DFT results

Calculations on a Pb3STe2(1 0 0) slab (#139) (8.9 Å film) with r²SCAN yield an IP of 4.84 eV.
With LDA, we obtain for the (100) surface of Zn3S2Se (Imm2) (7.7 Å film) an IP of 6.12 eV.